{"formula": "BaSrLaFeO6", "sg": "F-43m", "xc": "PBEsol+U", "remark": "not the ground state", "magnetic moment per atom [μB/atom]": 0.30}
{"formula": "Ca2ZnSi", "sg": "Fm-3m, No. 225", "xc": "r2SCAN", "elastic stiffness constant C44 [GPa]": 41.76, "Poisson's ratio (Voigt–Reuss–Hill average)": 0.195, "isotropic aggregate VP [km/s]": 5.429, "polycrystalline transverse sound velocity [km/s]": 3.343, "elastic Debye temperature θD [K]": 383.3}
{"formula": "Pt5Cu", "sg": "Amm2, No. 38", "xc": "vdW-DF2", "density of states N(E) averaged over approximately EF ± 0.2 eV [states/eV per atom]": 1.529}
{"formula": "Pd6Ni2AgSn3", "sg": "C2/m", "xc": "r2SCAN", "volume per atom [A^3/atom]": 15.6}
{"formula": "MoWS2Te2", "sg": "P-6m2, No. 187", "xc": "rev-vdW-DF2", "E_f [eV atom⁻¹]": -0.53}
{"formula": "FeRuGa", "sg": "Cm", "xc": "PBEsol", "remark": "not the ground state", "magnetic moment per atom [μB/atom]": 0.71}
{"formula": "Co6Pt2FeNi", "sg": "Amm2, No. 38", "xc": "r2SCAN", "volume per atom [A^3/atom]": 12.1}
{"formula": "CS2", "sg": "Cmce, No. 64", "case": "external pressure of 2 GPa", "xc": "PET-OMAD-S+D3(BJ) (machine-learned potential)", "remark": "doubtful: it relaxed to a cell whose proportions differ from the given one's by over 8%", "volume per atom [A^3/atom]": 19.6}
{"formula": "Be2CdTe3", "sg": "I4/mmm, No. 139", "xc": "LDA", "remark": "doubtful: it includes the strain energy of another functional's geometry", "E_f [eV atom⁻¹]": 0.09}
{"formula": "PuB12", "sg": "Fm-3m, No. 225", "case": "uniaxial [001] strain of +3%, laterally clamped", "xc": "HSE12s", "calculated Eg [eV]": 0.00}
{"formula": "MnFe8Co3Pt4", "sg": "P4mm", "xc": "HSE06", "remark": "doubtful: it includes the strain energy of another functional's geometry", "E_f [eV atom⁻¹]": -0.23}
{"formula": "C4H10Br2AuN10", "sg": "P-1", "xc": "r²SCAN+D3(BJ)", "E_f [eV atom⁻¹]": -0.04}
{"formula": "Fe2Al3", "sg": "I4/mmm", "xc": "MACE-MPA-0 (machine-learned potential)", "bulk modulus B [GPa]": 149}
{"formula": "V4Cr", "sg": "R-3m", "case": "-1% uniaxial strain along [0001]", "xc": "PBEsol", "volume per atom [A^3/atom]": 12.6}
{"formula": "CrPt12Zn3", "sg": "P4/mmm, No. 123", "xc": "HSE06", "density of states N(E) averaged over approximately EF ± 0.4 eV [states/eV per atom]": 0.598, "spin polarization ratio near the Fermi energy [%]": 4.72, "largest local magnetic moment (spin contribution) [μB]": 3.108}
{"formula": "CrCu7", "sg": "Fm-3m, No. 225", "xc": "PBEsol", "E_f [eV atom⁻¹]": 0.14}
{"formula": "InGaAl5As7", "sg": "R3m, No. 160", "xc": "HSE06", "calculated lowest direct bandgap [eV]": 1.541, "modulus of rigidity (Hill average) [GPa]": 42.06, "VRH-averaged elastic modulus E [GPa]": 105.6, "elastic stiffness constant C11 [GPa]": 135.5, "elastic stiffness constant C12 [GPa]": 44.05, "elastic stiffness constant C13 [GPa]": 36.13}
{"formula": "TiGeO4", "sg": "I-4, No. 82", "xc": "r2SCAN", "volume per atom [A^3/atom]": 20.5}
{"formula": "MoSn2", "sg": "Fddd", "xc": "PET-OMat-S (machine-learned potential)", "modulus of rigidity (Hill average) [GPa]": 67.88, "VRH-averaged elastic modulus E [GPa]": 170.5, "Poisson's ratio (Voigt–Reuss–Hill average)": 0.256, "isotropic aggregate VP [km/s]": 4.870, "polycrystalline transverse sound velocity [km/s]": 2.790, "elastic Debye temperature θD [K]": 333.6}
{"formula": "MnZn", "sg": "P4/mmm, No. 123", "xc": "r2SCAN", "density of states N(E) averaged over approximately EF ± 0.2 eV [states/eV per atom]": 0.462, "average vF [10⁵ m/s]": 6.492, "spin polarization ratio near the Fermi energy [%]": -29.36, "modulus of rigidity (Hill average) [GPa]": 46.54, "VRH-averaged elastic modulus E [GPa]": 120.1, "elastic stiffness constant C11 [GPa]": 172.9}
{"formula": "Ti2Pt3S3Se7", "sg": "P3m1, No. 156", "case": "external pressure of 3 GPa", "xc": "r²SCAN+D3(BJ)", "density of states N(E) averaged over approximately EF ± 0.4 eV [states/eV per atom]": 0.257}
{"formula": "TiMoPd4", "sg": "C2/m, No. 12", "xc": "r²SCAN+SOC", "density of states N(E) averaged over approximately EF ± 0.2 eV [states/eV per atom]": 0.649}
{"formula": "C2H12Ga2N2", "sg": "P21/c, No. 14", "xc": "PET-OMat-S+D3(BJ) (machine-learned potential)", "remark": "without LO-TO splitting", "highest Γ-point phonon frequency [1/cm]": 3347}
{"formula": "Ti5AlC2", "sg": "P-6m2, No. 187", "xc": "r2SCAN", "mass per unit volume [g/cm³]": 4.288, "average nearest-neighbor distance ⟨dNN⟩ [Å]": 2.309, "a-axis length [Å]": 3.037, "unit cell dimension c [Å]": 14.08, "first-shell ⟨d⟩ at the Ti site [Å]": 2.556}